Computed values

When Ba on Hf's site next to W on Hf's site in monoclinic HfO2 (P21/c) (charge +1, spin 1/2, about C1 symmetry, nucleus: Hf with 7 O at 2.00 to 2.79 Å, 2.79 Å from the atom with the most spin) is calculated with r²SCAN on HSE06 geometries (remark: a lower, rearranged state exists; the isotropic part lacks core polarization), the isotropic hyperfine coupling constant of ¹⁷⁷Hf is -13.7 MHz and the ¹⁷⁷Hf anisotropic hyperfine parameter b (A∥ = a + 2b) is 0.29 MHz.